Computed values

wurtzite InN [P63mc], B on In's site, charge +1, 1 unpaired electron, B relaxed off the site, no free-carrier scattering, 1e20 defects/cm³, averaged over directions by r2SCAN + T-matrix and Boltzmann transport (remark: this method missed its lab check on dopants that give free carriers; leaves out scattering by the defect's spin or reorientation) -> lattice thermal conductivity κ_L at 300 K in the mass-only approximation for defect scattering 68.4 W/(m K)
clean (10-10) facet of GaN, ordered monolayer of the carboxylic acid C11H5F17O2 (R-COOH → RCOO* + H*, R = 1H,1H,2H,2H-perfluorodecyl, H* on a surface anion) by optB88-vdW on rev-vdW-DF2 geometries (remark: this kind of calculation missed its lab check) -> surface density that minimises the energy per adsorbed molecule (2.03, 2.43 and 3.04 compared) 3.04 molecules/nm²
I-substituted 2H-MoTe2 (P63/mmc, 2.08% of Te replaced, N_I = 5.4×10²⁰ cm⁻³), bulk layered crystal, periodic array of neutral dopants, at the undoped r2SCAN+rVV10 lattice, no spin-orbit coupling by TASK on r2SCAN+rVV10 geometries (remark: not checked against measurements; the sampled k-points may miss some valleys) -> Fermi energy measured from the bottom of the conduction band in the dopant-free host with as many added electrons and a uniform neutralizing background 0.074 eV
clean Cu(100), ordered monolayer of the alkyne C8H6 (R-C≡CH → RCC* + ½ H2, R = phenyl), 4.51 molecules per nm², 2 per cell by rev-vdW-DF2 (remark: not checked against measurements) -> average reaction energy per adsorbate (uncoated surface and gas as reference, negative = favourable) -1.41 eV, energy change per unit area on reaction of the gas with the uncoated surface (negative if energy is released) -6.4 eV/nm², bare-surface work function Φ_0 4.81 eV
SiO2 on fully relaxed (001) Si0.25Ge0.75, Ge dangling bond (backed by two Ge and one Si) with added F (charge 0; 0.2 Å into the amorphous SiO2 from the interface; nearest its centre are F at 0.9 Å, Ge at 0.9 Å and Si at 2.8 Å) in a stack by PBEsol on HSE06 geometries (remark: atoms' shifts narrowly missed their lab check; one small model of the interface; the alloy is an ordered stand-in) -> initial-state O 1s binding energy shift due to the defect, for a single atom 3.5 Å from the defect centre -0.14 eV, initial-state O 1s binding energy shift due to the defect, for a single atom 3.7 Å from the defect centre -0.03 eV, defect-induced O 1s BE shift without final-state effects (mean of 2 atoms 3.8 Å from the defect center) 0.04 eV, initial-state Si 2p binding energy shift due to the defect, for a single atom 3.8 Å from the defect centre -0.07 eV, initial-state Si 2p binding energy shift due to the defect, for a single atom 3.9 Å from the defect centre 0.00 eV, initial-state O 1s binding energy shift due to the defect, for a single atom 4.0 Å from the defect centre -0.03 eV
fluorinated (110)-oriented rutile SnO2 with a surface fluorine concentration of 9.3 atoms nm⁻², reaction Sn(OCH3)2* + F* + Si(CH3)3(OCH3)(g) → Sn(OCH3)3* + SiF(CH3)3(g) at a top Sn atom (originally bonded to 5 O and 1 F), 1.29 nm² cell by RPBE//r2SCAN+rVV10 (remark: not checked against measurements; a state may be metastable; sensitive to the slab's thickness; the last uptake includes an O atom's return to its site) -> reaction energy of the ligand's uptake -0.36 eV
In–O bond cleavage in InCl2(H2O)-OIn(OH)2(H2O) (a cluster model of In2O3) by HF2⁻ in aqueous solution, 3 further explicit waters, etchant at 1 mol/L, a path on which the metal first binds the new group by LC-ωPBE-D3(BJ)/SMD//B3LYP-D4 (remark: this method missed its lab check; the metal has fewer neighbors than in many solids, so may react far more easily than its film; the metal may hold too few waters; ωB97M-V's barriers on metals are below measured ones; forms with a further bridge, which can be much lower, were left out) -> Gibbs free energy barrier at 25 °C (largest rise from the reactants or any preceding minimum) 41.8 kJ mol⁻¹, log₁₀(k_TST/s⁻¹) per bond (25 °C, [etchant] = 1 M) 5.5
near-interface In_Hf in an a-HfO2/a-In3GaZn2O8 stack, 0.0 Å into the amorphous In3GaZn2O8 from interface 1, at a site bonded to 6 O by DFT-r2SCAN (remark: one site in one model; the glass itself may hold the carrier; involves a charge at which the stack's own anions bond to each other; the same calculation in HSE06 missed its lab check) -> Fermi level above the amorphous In3GaZn2O8 VBM at which charge states +1 and -1 have equal formation energy 0.23 eV
ordered AlSb0.125As0.875 [F-43m], Ge_As defect, an ordered alloy, on the 24g site with 4 Al neighbours at a mean 2.47 Å by DD-RSH-CAM (remark: this charge state isn't settled) -> shortest Ge–Al separation, defect charge +1 2.48 Å, displacement of Ge from the lattice site in charge state +1 0.21 Å
Ga2O3 in the amorphous phase, O atom (of a hydroxyl; neighbours Ga at 1.88 Å (which has 4 O), Ga at 1.94 Å (5 O); H at 0.976 Å; 0.98 Å from the defect) at interstitial H (charge +1; as a hydroxyl; nearest metals Ga at 2.4 Å, Ga at 2.5 Å, Ga at 3.0 Å, Ga at 3.1 Å and Ga at 3.2 Å), 1 eV broadening, energy scale calibrated to ZnO's measured peak by r2SCAN with half a core hole (remark: such values missed their lab check; a learned potential made the glass) -> E_onset (O K-edge, σ = 0.25 Mb) 534.74 eV, centroid energy of the O K-edge absorption spectrum between 528 and 548 eV 540.47 eV, 1st peak energy in O K-XANES (of 2 peaks) 538.5 eV, position of the 2nd of 2 oxygen K-edge absorption peaks 541.0 eV
monoclinic HfO2, S_O-Nb_Hf, charge -1, spin 1, on the O site with 3 Hf at a mean 2.08 Å, about C1 symmetry, nucleus: Nb with 6 O at 2.16 to 2.25 Å and 1 S at 2.34 Å, part of the defect and with the most spin by PBEsol on HSE06 geometries -> local spin population from Voronoi analysis 1.262 electrons
O/Mo(110) (2×1), θ = 0.5 ML, threefold-hollow adsorption, one impact of a neutral 35 eV Ar atom, incident along the normal, aimed at a point 0.1 Å from the middle of the widest gap between the top atoms, on a line that passes 1.57 Å from Mo 0.1 Å below the top and 1.60 Å from Mo 0.1 Å below the top, slab at 0 K, at the moment of the greatest force on the projectile by r2SCAN+rVV10 on r2SCAN geometries (remark: not checked against measurements; one trajectory, not a mean) -> potential energy relative to the slab at rest and the projectile at infinity 18.44 eV
amorphous 5:1:6 indium-gallium-zinc oxide, In atom (bonded to 5 O; 3.72 Å from the defect) at an O vacancy holding one H (charge -1; as H on metal; the missing O was bonded to 2 In and 1 Ga; nearest metals Ga at 1.6 Å, In at 1.7 Å, In at 2.4 Å, Zn at 3.3 Å and Zn at 3.7 Å) by DFT-r2SCAN (remark: not checked against measurements; a learned potential made the glass; it may ionize in a larger cell; metals trap two of the electrons, and in HSE06 such forms are almost never as stable as charge +1; without the cell's charged background, about 0.2 eV higher per unit of positive charge; with the core hole its sign may differ) -> initial-state indium 1s core-electron binding energy minus its mean value in the film without defects 0.12 eV, change in the atom's initial-state In 1s binding energy on introducing the defect 0.04 eV
reaction of the F⁻ anion with TaO(OH)2–OTaO(OH)2 (model compound for Ta2O5) that cleaves the Ta–O linkage in water, 6 further explicit waters, etchant at 1 mol/L, a path on which the metal first binds the new group by r2SCAN-D4/SMD//B3LYP-D4 (remark: this method missed its lab check; includes the metal's uptake of water; the metal may hold too few waters; forms with a further bridge, which can be much lower, were left out) -> ΔG of the reactant complex vs. separated reactants (25 °C) -104.4 kJ mol⁻¹, ΔG‡(TS1) vs. separated reactants (Ta–F formation, 25 °C) -89.0 kJ mol⁻¹, free-energy difference at 25 °C (first intermediate, with the bond intact and a non-water entering group attached to the metal, minus separated reactants) -134.0 kJ mol⁻¹, Gibbs free energy of the second transition state (H transfer) relative to the separated reactants at 25 °C -105.1 kJ mol⁻¹, second-intermediate free energy referenced to the free reactants (bond not yet broken, entering group other than water bonded to the metal, 25 °C) -113.6 kJ mol⁻¹, free energy at 25 °C of the third activated complex (cleavage of the Ta-O bond) with the separated reactants taken as zero -82.8 kJ mol⁻¹
amorphous 1:3:6 indium-gallium-zinc oxide, O atom (bonded to 1 In and 2 Ga; 2.39 Å from the defect) at an O vacancy holding one H (charge -1; as H on metal; the missing O was bonded to 1 In, 1 Ga and 2 Zn; nearest metals Zn at 1.6 Å, Zn at 1.8 Å, Ga at 2.2 Å, In at 2.3 Å and Zn at 2.6 Å) by DFT-r2SCAN (remark: not checked against measurements; a learned potential made the glass; it may ionize in a larger cell; metals trap two of the electrons, and in HSE06 such forms are almost never as stable as charge +1; without the cell's charged background, about 0.2 eV higher per unit of positive charge; with the core hole its sign may differ) -> initial-state oxygen 1s core-electron binding energy minus its mean value in the film without defects -0.19 eV, change in the atom's initial-state O 1s binding energy on introducing the defect -0.42 eV
otherwise clean Ge(001)-(2×1) surface, reaction Cl* + H* → HCl(g) (recombinative desorption) at facing atoms of two dimer rows (Ge-Cl and Ge-H), 2.56 nm² cell by rev-vdW-DF2//r2SCAN+rVV10 (remark: not checked against measurements) -> energy of reaction to the separated products 1.33 eV, reaction energy to the adsorbed products, before desorption 1.00 eV, desorption energy E_des (gaseous product) 0.33 eV
Hf2Si2O5N2 glass, one N2 molecule by transition-state theory on rev-vdW-DF2 on r2SCAN+rVV10 geometries (remark: not checked against measurements; a learned potential made the glass; for the intact gas, which may also react with the glass; uncertain by an order of magnitude or more; a real film may be far more permeable; in some cells the barrier is only a lower bound for its path, or the gas is partly an ion, which semilocal DFT favours) -> log10 permeability in mol/(m s Pa) at 25 °C (dilute-gas limit, median of 5 cells) -64.2, log10 permeability in mol/(m s Pa) at 200 °C (dilute-gas limit, median of 5 cells) -46.3, log10 permeability in mol/(m s Pa) at 400 °C (dilute-gas limit, median of 5 cells) -37.2, log10 permeability in mol/(m s Pa) at 900 °C (dilute-gas limit, median of 5 cells) -27.9
isolated S adatom on a 1T-PtS2 monolayer by r2SCAN+rVV10 (remark: not checked against measurements) -> energy change on adsorbing an isolated atom on the surface (negative if bound) -2.371 eV
amorphous Ga-Zn oxide (Ga:Zn = 1:2), O atom (bonded to 2 Ga and 1 Zn; 3.74 Å from the defect) at an O vacancy with one H 2.4 Å away (charge -1; as H on metal; the missing O was bonded to 1 Ga and 3 Zn; the metals nearest to the vacant site are Zn at 1.6 Å, Ga at 1.8 Å, Zn at 2.0 Å, Zn at 2.5 Å and Zn at 3.5 Å) by DFT-r2SCAN (remark: such values missed their lab check; a learned potential made the glass; metals trap two of the electrons, and in HSE06 such forms are almost never as stable as charge +1) -> ¹⁷O NMR quadrupolar coupling parameter C_Q 5.09 MHz, η (EFG) 0.43
amorphous GeS2, reaction S-S + H2O → S-OH + H-S of one molecule with one S-S bond, at one 2.06 Å bond picked for a low transition state, with the attacked S bonded to 1 S and 1 Ge, and the leaving S to 1 S and 1 Ge at an angle of 106° to the bond by rev-vdW-DF2 on r2SCAN+rVV10 geometries (remark: not checked against measurements; a learned potential made the glass) -> pre-reactive complex energy relative to the separated reactants (free molecule and empty glass) -0.19 eV
ZnF2 surface with (110) orientation, ligand transfer F* + AlCl2(CH3) → Cl* + AlFCl(CH3), which hands Cl to a top Zn atom (originally bonded to 5 F), 1.65 nm² cell by ωB97M-V//r2SCAN+rVV10 (remark: not checked against measurements) -> adsorption energy before reaction (negative if bound) -2.69 eV, reaction energy from the separated reactants to the separated products -0.53 eV
elementary step H2O2_ad → 2 OH_ad on Ir(111) with a Cl precoverage of 7.8 × 10¹⁴ atoms/cm², 1.03 nm² cell by r2SCAN+rVV10//rev-vdW-DF2 (remark: not checked against measurements; the layer rearranges into a higher form than its reference, and a lower one may exist; the search may have missed a lower arrangement of the layer) -> ΔE_rxn (species adsorbed separately) -1.91 eV
α-cristobalite SiO2(101) with 4.9 single silanols per nm², after adding 2.5 HF per nm², one impact of a neutral 50 eV Ar atom, incident along the normal, aimed at a point 0.1 Å from the highest Si atom, on a line that passes 0.65 Å from F 0.4 Å above the top and 0.10 Å from Si 1.1 Å below the top, slab at 0 K by r2SCAN molecular dynamics (remark: not checked against measurements; the total energy wasn't well conserved; one trajectory, not a mean) -> outgoing kinetic energy of the scattered argon projectile 3.00 eV, retained energy fraction of reflected Ar 6.0 %, rotational and vibrational kinetic energy of the H2O (loose before the impact) ejected from the front (as it comes clear) 0.02 eV, energy along the normal that the H2O (loose before the impact) ejected from the front lacks to escape 0.11 eV, lateral kinetic energy of the H2O (loose before the impact) ejected from the front (as it comes clear) 0.08 eV
bare Ru(0001), band of the Ta-N stretch of N bonded to two C and Ta (2 modes per cell) at the reacting site after the step Ta(NMe2)5 → Ta(NMe2)4* + NMe2*, 1.0 nm² cell by DFT-PBEsol (remark: such values missed their lab check in r2SCAN+rVV10; another conformer than in r2SCAN+rVV10; the product may have lower forms) -> intensity-weighted band center in the harmonic approximation 326 cm⁻¹